[PBE0-D3(BJ)//ωB97X-D3(BJ)] gas-phase ligand exchange Al(CH3CH(CH3)O)(CH3)2 + SiCl(CH3)3 → Al(CH3CH(CH3)O)(CH3)Cl + Si(CH3)4 (remark: not checked against measurements): activation enthalpy at 298 K (from separated reactants, singlet path) = 78.7 kJ/mol
[PW6B95-D3(BJ)//ωB97X-D3(BJ)] ligand-exchange pathway from Ta(CH₃)₃I₂ + Al(CH₃)₃ to Ta(CH₃)₄I + Al(CH₃)₂I in the gas phase (remark: not checked against measurements; the saddle lies below the separated products; a lower saddle may exist): activation enthalpy at 298 K (from separated reactants, singlet path) = -20.6 kJ/mol